Computed values

formula & space group & case & method & remark & result & expt. \\
\hline
trigonal Ge$_{2}$Sn(11$\bar{2}$0) surface & P$\bar{3}$m1 & H-capped slab of thickness 8.4 Å & PBEsol & - & ionization potential 4.5 eV & - \\
Ga2Al3Sb5 & Cm & Si substituting for Ga (site 1 of 2), 1 in 6 & r2SCAN & - & calculated widest gap near the Fermi level 0.461 eV; calculated gap between filled and empty levels 0.000 eV & - \\
monoclinic Zn$_{2}$HgCdS$_{4}$ & Cm & - & PBEsol & - & hole mass (harmonic mean over directions) 0.305 m_e; shear modulus (Hill average) 22.60 GPa; Young's modulus (Hill average) 60.97 GPa; Poisson's ratio (Hill average) 0.349; longitudinal speed of sound in a polycrystal 4.248 km/s & - \\
tetragonal silicon disulfide(110) surface & - & film thickness 9.5 Å & SevenNet-0 (machine-learned potential) & - & surface energy 0.5 J/m2 & - \\
S1 Se1 Sn2 Te2 & P3m1 & I_Te (site 2 of 2), on 1 of 8 sublattice sites & PBE+D3(BJ) & - & substitution energy -0.8 eV & - \\
Fe$_{2}$LaP$_{2}$ & - & thin (101)-oriented layer, roughly 7 angstroms thick, using the ordered phase's crystallographic axes, outermost phosphorus atoms replaced by bismuth & PBEsol & - & density of states within about 0.2 eV of the Fermi level 0.663 states/eV per atom; spin polarisation near the Fermi level -34.71 %; largest spin moment on one atom 1.977 μB & - \\
rhombohedral TaScC$_{2}$ & R$\bar{3}$m & - & PBE & - & density of states within about 0.2 eV of the Fermi level 0.144 states/eV per atom & - \\
TaWSi4 & Cmmm & neutral W vacancy, 36-atom cell, from the pure elements & RPBE & doubtful: it includes the strain energy of another functional's geometry & formation energy 4.2 eV & - \\
MnP-type vanadium arsenide(001) surface & - & film thickness 9.4 Å & PBE & - & density of states within about 0.2 eV of the Fermi level 0.956 states/eV per atom & - \\
Nb2TeSSe2 & - & sheet & PBE & doubtful & work function 4.9 eV & - \\
HfGe2SiO8 & P2 & - & PBE & - & lattice constant a 4.549 Å; lattice constant b 5.320 Å; lattice constant c 4.864 Å & - \\
β-NaFeO2-type magnesium silicon nitride(010) surface & - & film thickness 16.2 Å & PBE & - & ionization potential 5.5 eV & - \\
orthorhombic Bi$_{2}$Se$_{2}$IBr & Pmn2$_{1}$ & - & PBEsol & - & volume 31 Å³/atom & - \\
corundum-type indium oxide(0001) surface & - & film thickness 9.7 Å & PBEsol+D3(BJ) & - & electron affinity 5.2 eV & In2O3 (Ia-3): electron affinity = 4.5 eV \\
Hf4ZnSn(010) & C2/m & 3.6 Å thin film & LDA & - & surface energy 2.2 J/m2 & - \\
elpasolite ScNaRb$_{2}$F$_{6}$ & - & - & LDA & - & calculated band gap 7.3 eV & - \\
tetragonal In$_{8}$AgNi$_{3}$ & P422 & - & r2SCAN & - & formation energy -0.1 eV/atom & - \\
W & Im-3m & Hf substituting for W, 1 in 32 & PBE & - & substitution energy -0.2 eV & - \\
trigonal Ga$_{3}$InSe$_{3}$S & P3m1 & $\mathrm{Sn_{In}}$, 1 of 4 replaced & r2SCAN & doubtful: it includes the strain energy of another functional's geometry & substitution energy 1.5 eV & - \\
β-germanium nitride(0001) surface & P6$_{3}$/m & film thickness 6.2 Å & HSE06@PBE & - & electron affinity 4.7 eV & - \\
L10 PtPd & - & - & PBEsol & - & density of states within about 0.2 eV of the Fermi level 1.806 states/eV per atom; mean Fermi velocity 3.417 10⁵ m/s & - \\
cubic TiPbBa$_{2}$O$_{6}$ & Fm$\bar{3}$m & neutral $\mathrm{v_{O}}$, supercell size: 30 atoms, reference: pure elements & vdW-DF-cx & - & formation energy 2.5 eV & - \\
orthorhombic Al$_{4}$GaP$_{5}$(100) surface & Imm2 & film thickness 3.9 Å & r2SCAN & - & electron affinity 3.6 eV & - \\
calcite-type ScBO3 & R-3c & Ge substituting for B, 1 in 8 & PBE & - & net spin moment of the cell 1 μB & - \\
rhombohedral RbCsClI(11$\bar{2}$0) surface & R3m & film thickness 10.2 Å & LAK & doubtful: it includes the strain energy of another functional's geometry & surface energy 0.2 J/m2 & - \\
rock-salt hafnium carbide(001) surface & - & film thickness 11.6 Å & PBEsol & - & mean distance to the nearest neighbour 2.262 Å; distance between the film's outermost nuclei 9.249 Å; shortest distance between two atoms 2.211 Å & - \\
wolframite-type ScTaO4 & P2/c & Ca substituting for Sc, 1 in 4 & PBEsol & doubtful: it includes the strain energy of another functional's geometry & substitution energy 3.9 eV & - \\
triclinic Ga$_{3}$AsPSb & P1 & - & PBE & doubtful: it includes the strain energy of another functional's geometry & energy of mixing from Ga3As2Sb and Ga3P2Sb in the Imm2 structure 1.678 meV/atom & - \\
wurtzite AlAs & P63mc & neutral Al vacancy, 36-atom cell, As-rich & PBE & doubtful: it includes the strain energy of another functional's geometry & formation energy 2.8 eV & - \\
orthorhombic NiMgF$_{4}$ & Cmmm & - & HSEsol & - & calculated gap between filled and empty levels 5.851 eV; largest spin moment on one atom 1.798 μB & - \\
tetragonal TiLiO$_{2}$ & I4$_{1}$/amd & $\mathrm{Pb_{Li}}$, 12.5% Pb doping & PBE & - & lattice constant a 4.189 Å; lattice constant c 8.744 Å; mean distance from the doped site to its 6 nearest neighbours 2.354 Å; change in volume per atom 8.901 % & - \\
Ti3Nb2CN4 & Cm & Ta substituting for Nb (next to 2 C and 4 N), 16.7% Ta & r2SCAN & - & density of states within about 0.4 eV of the Fermi level 0.387 states/eV per atom & - \\